Crystal	Space group	Case	Functional	Mean nearest-neighbour (NN) spacing [Å]	Film thickness (nucleus to nucleus) [Å]	Separation of the closest pair of atoms [Å]
Ba2SrMg	P4mm	(110) surface, 15.0 Å film	r²SCAN	3.783	12.42	3.486
Sc$_4$ZrRh$_5$	P4/mmm	(101) face, 12.4 Å thick layer	r²SCAN	2.669	11.71	2.520
Mg$_2$PdAl	P6$_3$/mmc	(0001) face, 17.2 Å thick layer	r²SCAN	2.689	15.67	2.533
Sc$_5$ZrN$_6$	C2/m	(010) face, 4.8 Å thick layer	GGA-PBEsol	2.181	3.004	2.176
Cs$_2$TeCl$_4$I$_2$	I4/mmm	(101) face, 6.3 Å thick layer	HSE	2.862	4.106	2.552
Ni$_7$In$_3$	C2/m	(100) face, 13.0 Å thick layer	r²SCAN	2.546	11.86	2.468
Sc$_5$AuAl$_4$	P4/mmm	(110) face, 4.8 Å thick layer	r²SCAN	2.865	3.243	2.742
AgPbSeF	P4/nmm	(100) surface, 4.1 Å film	HSE	2.448	1.919	2.226
Mg$_8$Pt$_2$Ni	C2/m	(110) face, 12.8 Å thick layer	r²SCAN	2.615	12.19	2.568
PtPd$_4$Bi	C2/m	(010) face, 8.5 Å thick layer	r²SCAN	2.768	6.917	2.759
Hf$_2$ZrIn$_3$	Cmmm	(010) face, 13.1 Å thick layer	r²SCAN	3.088	11.26	3.059
ordered In$_{0.4}$Ga$_{0.6}$P	I-4m2	(100) face, 4.0 Å thick layer	HSE	2.349	2.861	2.278
Nb$_5$Mo$_4$Al	P4/mmm	(110) face, 4.6 Å thick layer	r²SCAN	2.596	3.097	2.538
SrPdGa2	R-3m	(11-20) surface, 6.5 Å film	r²SCAN	2.696	4.713	2.488
YRh$_2$GaSi	P4/nmm	(100) face, 6.1 Å thick layer	r²SCAN	2.491	4.208	2.316
AuGa	P63/mmc	(11-20) surface, 7.7 Å film	r²SCAN	2.601	5.655	2.593